* gas-phase dissociation Ag(dmae)⁺ → Ag + dmae⁺ (rearranged), dmae: 2-dimethylaminoethoxo: ωB97M-V//ωB97X-D3(BJ) (remark: not checked against measurements; the ion is at best metastable) energy change on dissociation at 0 K -0.18 eV
* the reactant complex of the gas-phase abstraction Cu(Me-amd) + Cl → Cu(CH3NC(CH3)NCH2) + HCl, doublet; Me-amd: N,N'-dimethylacetamidinate: ωB97M-V//ωB97X-D3(BJ) (remark: not checked against measurements) enthalpy minus the summed enthalpies of the isolated reactants, all at 298 K -320.2 kJ/mol
* amorphous mixed oxide of indium, gallium and zinc in the atomic proportions 5:1:3, O atom (bonded to 2 In, 1 Ga and 1 Zn; 3.68 Å from the defect) at interstitial H (charge +1; as a hydroxyl; nearest metals Zn at 2.4 Å, Ga at 2.4 Å, In at 2.4 Å, In at 2.5 Å and Zn at 2.6 Å): HSE06 on r2SCAN geometries (remark: such values missed their lab check; a learned potential made the glass) ¹⁷O NMR quadrupolar coupling parameter C_Q 2.38 MHz
* Rh (Fm-3m), randomly placed Pd atoms on Rh sites, 5.8 per 100 lattice sites, atoms at rest, averaged over directions: LDA + Kubo-Greenwood on PBEsol geometries ρ_res 3.8 μΩ cm, residual resistivity per unit defect concentration 0.66 μΩ cm per % of sites
* NbAl₃ (I4/mmm), point defect Ti_{Nb}, rich limits set by the pure elements or spontaneous vacancies, ignoring other compounds: PBEsol on r2SCAN geometries (remark: not checked against measurements) heat of solution of bulk titanium at the Nb-rich limit 0.14 eV, heat of solution of bulk titanium at the Al-rich limit -1.56 eV
* Co/Si-terminated CoSi₂(110) with adsorbed CoF₂: r2SCAN+rVV10//rev-vdW-DF2 (remark: the same calculation in rev-vdW-DF2 missed its lab check on binding energies; some starts fell apart, so it may be short-lived) Gibbs adsorption energy within the harmonic approximation at 200 °C and 10 Pa -1.11 eV, Gibbs adsorption energy within the harmonic approximation at 300 °C and 10 Pa -0.84 eV, Gibbs adsorption energy within the harmonic approximation at 400 °C and 10 Pa -0.58 eV
* unsupported (111) nanosheet comprising 5 cationic layers of c-HfO₂ (Fm-3m), with 4 H2O taken up on each face per 44 Å² cell: r2SCAN+rVV10 (remark: not checked against measurements; the film left that phase as it relaxed, and what it became depends on the search) ⟨M–OH⟩ bond length for surface OH shared by 3 metal centers 2.33 Å, average q_Bader of surface OH bound to 3 cations -0.71 e, ⟨dM–H₂O⟩ for 1-coordinate surface H₂O 2.48 Å, ⟨q_Bader⟩ of μ_1-H₂O at the surface -0.02 e
* amorphous mixed oxide of indium, gallium and zinc in the atomic proportions 1:1:4, O atom (bonded to 1 Ga and 3 Zn at 1.85 to 2.08 Å), defect-free, quenched sample 6: r2SCAN with semicore states (remark: such values missed their lab check; a learned potential made the glass) ¹⁷O NMR quadrupolar coupling parameter C_Q 2.91 MHz
* amorphous InGaZnO4 with 6.9 OH per nm², band of the umbrella of CH3 bonded to C (3 modes per cell) at the reacting site before the step O-SiH2(NHtBu)* + H2O → O-SiH2(OH)* + tBuNH2 (earlier: SiH2(NHtBu)2 binds at O-H and loses NHtBu as tBuNH2), 1.2 nm² cell: r2SCAN+rVV10 (remark: such values missed their lab check in r2SCAN+rVV10; one small patch, and a learned potential made the glass) intensity-weighted band centre (harmonic) 1390 cm-1, harmonic frequency with H replaced by D 1078 cm-1
* the gas-phase dissociation MnCp(CO)2(OH2) → MnCp(CO)(OH2) + CO: ωB97M-V//ωB97X-D3(BJ) (remark: not checked against measurements; a ground state's spin is unsure) BDE(0 K) 1.17 eV
* OsSi (Pm3̄m), freestanding 1.03-nm-thick (100)-oriented thin film, 7 atomic layers, both faces Si-terminated: PBEsol on rescaled r2SCAN geometries (remark: functionals differ widely on its moments) max. site magnetic moment 0.00 μB
* SiI adsorbate on the silicon-terminated (101̄2) face of TaSi₂ already covered by 7.9 additional silicon atoms per square nanometer, 1.53 nm² cell: rev-vdW-DF2 (remark: this method missed its lab check on clean surfaces; the surface itself rearranges) formation energy referenced to gas-phase SiH₄, HI and H₂ -1.28 eV, ΔE_ads relative to the clean surface (positive = weaker adsorption) 0.41 eV